Calculated properties

r²SCAN predicts that Zr$_2$Ge$_3$ (space group Cmcm, #63) (spin-restricted) has a volume of 18.7 Å³ per atom.
r²SCAN gives TiFeRuSi (space group F-43m) a volume of 12.3 Å³ per atom.